[RPBE] VPtSSe3 [P3m1] (remark: doubtful: it includes the strain energy of another functional's geometry): ΔH_f = -0.39 eV per atom
[DFT (r2SCAN)] RuNiGe2 (ruthenium nickel germanide) [Pmn21], 10 GPa: d_max from Ni to its first coordination shell = 2.538 angstrom, ΔV/V_0 = -4.941 %
[HSEsol] ordered Mg0.5Zn0.5SnO2 [P4/nmm]: calculated smallest direct gap = 2.181 eV
[DFT-PBE] ordered Hf0.5Ti0.5O2 [Cm], uniaxial [010] strain of +2%: energy relative to the unstrained structure = 3.156 meV atom⁻¹, longitudinal stress in uniaxial tension (+) or compression (−) = 3.746 GPa
[DFT-PBEsol] MgCdZnS3 (magnesium cadmium zinc sulfide) [P3m1]: directionally averaged hole effective mass (harmonic mean) = 0.466 m₀, modulus of rigidity (Hill average) = 21.11 GPa, E_VRH = 57.11 GPa, elastic modulus C11 = 98.44 GPa, elastic modulus C12 = 49.18 GPa
[DFT-PBEsol] indium [I4/mmm]: crystal density = 7.551 g/cm³, mean NN distance = 3.266 angstrom [lab value: density = 7.29 g/cm³ (tetragonal, calculated from X-ray cell)]
[B3LYP] CaCd2As2 [P-3m1]: calculated smallest direct gap = 1.518 eV
[WC] Na-Mg-V compound NaMg14V [P-6m2] (remark: doubtful: it includes the strain energy of another functional's geometry): ΔH_f = 0.11 eV per atom
[DFT-PBE] Li-Ag compound LiAg7 [Fm-3m], at the lattice parameters of LiPd7: calculated bandgap energy = 0.00 eV
[PBE+D3(BJ)] MoSeTe [P-3m1], under biaxial strain of -2.4% in the (0001) plane: min. optical phonon freq. at Γ (imag. as negative) = 31.69 cm-1
[SevenNet-0 (machine-learned potential)] Ge2Si [I-4m2]: volume per atom = 22.4 Å³ per atom
[AM05] HfW2MoO8 [P2/m]: ΔH_f = -2.24 eV per atom
[DFT-PBE] cubic double perovskite Sr2AlSbO6, uniaxial [110] strain of +2.25%: volume per atom = 12.3 Å³ per atom
[DFT-PBE] sodium bismuth fluoride [R-3m]: lattice parameter a = 4.119 angstrom, c-axis lattice parameter = 19.22 angstrom, crystal density = 5.433 g/cm³, mean NN distance = 2.367 angstrom
[DFT (r2SCAN)] cubic LaCoO3 [Pm-3m] (remark: doubtful): magnetization M = 0.29 μ_B/atom [lab value: LaCoO3 (perovskite, pseudocubic): saturation moment per atom = 0.7 μB (10 K, per Co, at 25 kOe in plane; epitaxial film, tensile-strained on SrTiO3/Si(100), SQUID magnetometry)]
[DFT (LDA)] Mo2Se3Te [P3m1], P3m1 order with 24% unlike pairs (remark: doubtful: it includes the strain energy of another functional's geometry): E − E(P3m1 order, 6% unlike pairs) = 0.005 meV atom⁻¹
[DFT-PBE] lithium iodide [P63mc]: min. optical phonon freq. at Γ (imag. as negative) = 34.63 cm-1
[WC] LaH2F [P6/mmm]: volume per atom = 17.2 Å³ per atom
[EAM (force field)] ordered Zr0.5Ti0.5 [Pm-3m], 10 GPa (remark: without LO-TO splitting): maximum zone-center phonon frequency (no LO-TO splitting) = 260 cm-1
[DFT-PBEsol] CO2 [P3221]: calculated bandgap energy = 6.04 eV
[optB88-vdW] ZrMoS4 (zirconium molybdenum sulfide) [Cm], at the lattice parameters of TiMoS4: density of states within about 0.2 eV of the Fermi energy = 0.544 states/eV per atom
[LAK] K4AlTaCl12 (potassium aluminum tantalum chloride) [R-3m] (remark: doubtful: it includes the strain energy of another functional's geometry): ΔH_f = -2.02 eV per atom
[PBE+D3(BJ)] AsPN2Cl4 [Cm]: electron band mass = 3.11 m₀
[DFT (r2SCAN)] Nb2TiTaO8 (niobium titanium tantalum oxide) [Cm]: density of states within about 0.4 eV of the Fermi energy = 0.171 states/eV per atom
[DFT-PBE] Ba3ZrSn2O9 (barium zirconium tin oxide) [P4/mmm]: volume per atom = 15.1 Å³ per atom
[rev-vdW-DF2] WMoSe4 [P-3m1]: ΔH_f = -0.62 eV per atom
[DFT-PBE] ordered SrHf0.5Ti0.5O3 [P4/mcc]: crystal density = 6.314 g/cm³, mean NN distance = 2.129 angstrom, lattice parameter a = 5.659 angstrom, c-axis lattice parameter = 8.171 angstrom, average Ti-site bond length (6 nearest neighbors) = 1.998 angstrom
[PET-OMat-S (machine-learned potential)] Cr4AlS8 (chromium aluminum sulfide) [F-43m] (remark: without LO-TO splitting): maximum zone-center phonon frequency (no LO-TO splitting) = 487 cm-1
[PBE+U] Cs4Rb2Mn2O7 [P21/c]: magnetization M = 0.40 μ_B/atom
[DFT-PBEsol] cupric oxide, 2D form: density of states within about 0.4 eV of the Fermi energy = 0.453 states/eV per atom
[PET-MAD-S 1.6 (machine-learned potential)] 4H-germanium (remark: without LO-TO splitting): maximum zone-center phonon frequency (no LO-TO splitting) = 289 cm-1 [lab value: Ge (diamond, Fd-3m): highest zone-centre phonon = 300.7 cm⁻¹ (single crystal, 298 K, Raman scattering)]
[DFT (LDA)] VBC [P-6m2]: ΔH_f = -0.21 eV per atom